When an O vacancy near the interface of Hf0.5Zr0.5O2/SiO2 on the (001) surface of Si (interface 4 between the lower (001) face of Si and amorphous SiO2, 2.2 Å into the SiO2, 2 Si nearest neighbours) is calculated with HSE06 hybrid DFT (remark: one site in one model), the total spin moment in charge state +2 is 0.00 μB and the shortest Si–Si internuclear distance across the vacancy with defect charge q = +2 is 3.89 Å.